Computed values

Pd_Si defect 3.0 Å beneath the Co/Si-terminated (100) surface of CoSi
functional: rev-vdW-DF2
height of Pd above the clean surface's top atoms: -2.93 Å
displacement of Pd from the lattice site: 0.06 Å
distance from Pd to the nearest Co: 2.49 Å
distance from Pd to the nearest Si: 2.60 Å
Bader charge of Pd: -0.46 e
largest displacement of a host atom: 0.33 Å

clean platinum (111) surface, ordered monolayer of the phosphonic acid C12H24F3O3P (R-PO(OH)2 → RPO3H* + ½ H2, R = 12,12,12-trifluorododecyl), 1-molecule cell, 5 molecules/nm²
functional: r2SCAN+rVV10 on rev-vdW-DF2 geometries
remark: this kind of calculation missed its lab check; such changes were mostly too negative; includes a rearrangement of the surface
change in work function on coating: -0.39 eV

model-3 C adatom dangling bond at a hollow site, backed by three Si, near the SiO2 interface on polar 4H-SiC, 0.5 Å into the amorphous SiO2 from interface 1, the Si face, (0001), of 4H-SiC against SiO2, total charge 0, reaction: C• + H2 → C-H + H
functional: r2SCAN+rVV10 + transition-state theory with a kT/h prefactor
remark: one path at one site in one model; the products have a lower arrangement; the same calculation in HSE06 missed its lab check
log10 of the zero-point-corrected reverse rate per second (at 125 °C): 8.9
log10 of the zero-point-corrected reverse rate per second (at 400 °C): 10.8

aqueous cleavage of the Si-C bond of Si(OH)2-CH2 in the ring Si(OH)2CH2(SiH2CH2) (a cluster model of SiC or SiCO) by water, pure water, 3 explicit water molecules added, associative alternative to the lowest pathway identified
functional: DLPNO-CCSD(T)/CBS//B3LYP-D4 plus ωB97M-V/SMD solvation
remark: this method missed its lab check
Gibbs energy barrier at 25 °C (largest rise from the reactants or any minimum reached first): 134.8 kJ/mol

gas-phase ligand exchange between TaH(CH3)2Cl2 and AlH3 to form TaH2(CH3)Cl2 and AlH2(CH3)
functional: ωB97M-V//ωB97X-D3(BJ)
remark: not checked against measurements
reaction enthalpy at 298 K: 3.7 kJ/mol
Gibbs energy of reaction at 100 °C and 1 bar: -5.6 kJ/mol
Gibbs energy of reaction at 200 °C and 1 bar: -7.7 kJ/mol
Gibbs energy of reaction at 300 °C and 1 bar: -9.8 kJ/mol
Gibbs energy of reaction at 400 °C and 1 bar: -11.8 kJ/mol

Ir (space group Fm-3m), cleavage through a sheet of As on Ir sites in the (111) plane, 3.91 As per nm² or 1 per 4 primitive cells of the plane, neutral cell, cut between atomic planes 2.22 Å apart
functional: PBEsol on rescaled r2SCAN geometries
remark: not checked against measurements
change in the rigid work of separation per As atom (from the pure crystal's): -1.42 eV
peak traction (in rigid separation, estimated at r2SCAN's peak opening): 35.9 GPa
relative change in the peak traction (from the pure crystal's, estimated at r2SCAN's peak opening): -19.8 %

freestanding rutile-type TiO2 (P42/mnm) nanosheet with (110) faces and a thickness of 6 cation layers, 2×1 cell, bare, 2 Lu on Ti sites and 1 O vacancy per 38 Å² cell, dopants in the outermost cation layer
functional: one-shot HSE06 on r2SCAN+rVV10 orbitals and geometries
remark: not checked against measurements; one-shot gaps come out too wide in this compound; the k-mesh can miss a band edge; 4f levels left out
electron affinity (face near the dopants): 3.85 eV
electron affinity (far face): 4.40 eV
theoretical band gap (counting any surface states): 3.89 eV

intermediate complex in the gas-phase oxidative addition reaction of RuCl2(CO)2 with N2H4 yielding Ru(NH2)2Cl2(CO)2, singlet spin state, old bonds retained alongside the new
functional: ωB97M-V//ωB97X-D3(BJ)
remark: not checked against measurements
enthalpy at 298 K relative to the separated reactants: -207.0 kJ/mol

amorphous mixed oxide of indium, gallium and zinc in the atomic proportions 1:3:2, In atom (bonded to 6 O at 2.13 to 2.25 Å), no defects, quench #6
functional: r2SCAN with semicore states
remark: such values missed their lab check, which had only other elements; a learned potential made the glass
quadrupole coupling C_Q of ¹¹⁵In: 162 MHz

gaseous AlMe2(NEtMe), name: (ethylmethylamido)dimethylaluminium
functional: G0W0@ωB97X-D3(BJ)//ωB97X-D3(BJ)
remark: not checked against measurements
binding energy of occupied level 8 (counted from the highest, with levels of like energy grouped): 13.8 eV
binding energy of occupied level 9 (counted from the highest, with levels of like energy grouped): 14.1 eV
binding energy of occupied level 10 (counted from the highest, with levels of like energy grouped): 14.7 eV
binding energy of occupied level 11 (counted from the highest, with levels of like energy grouped): 15.6 eV
binding energy of occupied level 12 (counted from the highest, with levels of like energy grouped): 16.3 eV
binding energy of occupied level 13 (counted from the highest, with levels of like energy grouped): 19.3 eV

amorphous In-Ga oxide (In:Ga = 2:1), O atom (bonded to 2 In and 1 Ga at 1.86 to 2.12 Å), defect-free, quenched sample 7
functional: LAK on r2SCAN geometries
remark: such values missed their lab check; a learned potential made the glass
quadrupole coupling C_Q of ¹⁷O: 3.98 MHz

4H-SiC (space group P63mc), As on Si's site next to Cl on C's site, 4H polytype, charge -1, spin 1/2, on the hexagonal site of C and the hexagonal site of Si, about C1 symmetry, nucleus: Si with 4 C at 1.88 to 1.89 Å, 2.67 Å from the atom with the most spin
functional: r2SCAN on HSE06 geometries
remark: the isotropic part lacks core polarization
isotropic ²⁹Si hyperfine coupling a: -24.3 MHz
axial ²⁹Si hyperfine coupling b (A∥ = a + 2b): -1.23 MHz

Si–Si scission by aqueous NH4⁺/HF2⁻ in SiH2(OH)-SiH3 (Si cluster model), extra explicit H2O: 3, etchant: 1 mol/L, preassociated, mechanism: associative
functional: r2SCAN-D4/SMD//B3LYP-D4
remark: this method missed its lab check; the change with temperature is unreliable; rough, as its top isn't a saddle
log10 of the Eyring rate per bond in s⁻¹ (80 °C, 1 mol/L of preassociated etchant): 1.0

h-BN, B-site Mg, total magnetic moment 2 μB for q = +1 and 1 μB for q = 0
functional: r²SCAN
remark: it has rearranged away from the named sites; the carrier changes its orbital on the way; from an extrapolated curve; such barriers missed their lab check, and real ones can be far lower
classical capture barrier from the configuration-coordinate curves (hole capture at charge 0): 0.00 eV

GaP, Cd-Mg pair (Cd_Ga–Mg_Ga), charge -1, spin 1/2, about Cs symmetry, nucleus: Mg with 4 P at 2.45 to 2.49 Å, part of the defect, 2.49 Å from the atom with the most spin
functional: DD-PBE0 on HSE06 geometries
remark: the isotropic part lacks core polarization
isotropic ²⁵Mg hyperfine coupling a: 1.87 MHz
axial ²⁵Mg hyperfine coupling b (A∥ = a + 2b): -0.80 MHz

gaseous Sc(NH2)(NEtMe)2, name: amidobis(ethylmethylamido)scandium
functional: r2SCAN-D4//ωB97X-D3(BJ)
remark: not checked against measurements
vertical ionization energy: 6.93 eV
adiabatic ionization energy (the cation is rearranged): 6.55 eV
adiabatic electron affinity: 0.32 eV
anion vertical detachment energy: 0.52 eV

orthorhombic TiSi2 (space group #63), Sn diffusing by the vacancy mechanism, on the Si site, paired with a V_Si, axes a < c < b, rich limits from the pure elements or spontaneous vacancy formation, competing phases ignored
functional: PBEsol on r2SCAN geometries
remark: the same calculation in r2SCAN missed its lab check; diffusion in real samples may be far faster
activation energy of diffusion with equilibrium vacancies (Ti-rich): 0.54 eV
activation energy of diffusion with equilibrium vacancies (Si-rich): 1.55 eV

SiO2 (amorphous, surface OH: 4.1 nm⁻²), gain peak (mostly the antisymmetric Si-O stretch of O bonded to two Si) in the infrared difference spectrum (after less before, reacting groups only, field normal to the surface, 20 cm-1 line width) of the step O-H* + SiMe3(OMe) → O-SiMe2(OMe)* + CH4, 1.5 nm² supercell
functional: r2SCAN+rVV10
remark: not checked against measurements; one small patch, and a learned potential made the glass; the product may have lower forms
infrared intensity gained (per cell, as that of one line of the same height): 290 km/mol

amorphous mixed oxide of indium, gallium and zinc in the atomic proportions 5:1:3, In atom (neighbours O at 2.07, 2.09, 2.11, 2.20 and 2.23 Å; nearest metal In at 3.21 Å; 5.32 Å from the defect) at an O vacancy holding one H (charge 0; as H on metal; the missing O was bonded to 2 In and 2 Zn; nearest metals Zn at 2.0 Å, In at 2.1 Å, In at 2.1 Å, Zn at 3.2 Å and Zn at 3.5 Å)
functional: LAK on r2SCAN geometries
remark: a learned potential made the glass; it may ionize in a larger cell; this form is never the stable one in HSE06
net s spin on the atom (in its PAW sphere): 0.003 electrons
net p spin on the atom (in its PAW sphere): 0.001 electrons
net d spin on the atom (in its PAW sphere): 0.001 electrons

amorphous mixed oxide of indium, gallium and zinc in the atomic proportions 4:1:1, O atom (bonded to 3 In and 1 Ga; 3.15 Å from the defect) at an O vacancy (charge 0; the missing O was bonded to 4 In; nearest metals In at 1.8 Å, In at 2.1 Å, In at 2.2 Å, In at 2.8 Å and In at 3.5 Å)
functional: HSE06 on r2SCAN geometries
remark: such values missed their lab check; a learned potential made the glass; includes a lasting rearrangement of the glass
quadrupole coupling C_Q of ¹⁷O: -4.14 MHz

cubic Y2O3, Y-site Si, Y site type: 6 × O at mean 2.28 Å, spin polarization 0 μB at q = +1 and 1 μB at q = 0
functional: HSE06
remark: one charge is never the lowest (negative U); the host also self-traps holes; such energies were too low in their lab check
vertical emission energy if radiative (hole capture at charge 0): 3.79 eV

the aqueous half-reaction [WOCl(OH)3(H2O)]⁻ + e⁻ ⇌ [WCl(OH)5]²⁻
functional: LC-ωPBE-D3(BJ)/SMD//B3LYP-D4 with no outer waters and a literature proton hydration energy
remark: the same calculation in ωB97M-V/SMD missed its lab check; the method's mean absolute error on like measurements is 0.44 V
standard reduction potential vs SHE: -1.48 V

HCOOH adsorbed on the Rh(211) surface with 1.7 preadsorbed acetylacetonate ligands per nm², 1.78 nm² cell, acac: acetylacetonate
functional: RPBE//rev-vdW-DF2
remark: the same calculation in rev-vdW-DF2 missed its lab check on clean surfaces; the clean surface's cell may differ in width
change in adsorption energy from the clean surface (positive if weaker): 0.20 eV

reaction Ru(dmbd)(CO)3* → Ru(CH3C(CH2)C(CH2)CH2)(CO)3* + H* on Al-terminated RuAl(100) precovered with 1.2 dmbd per nm², 1.61 nm² cell, dmbd: 2,3-dimethylbutadiene
functional: RPBE//rev-vdW-DF2
remark: the barrier may be far too high, as the path may not begin at the reactant's lowest pose; any barrier to entering the layer is left out
energy of the transition state relative to the gas-phase reactant: 2.20 eV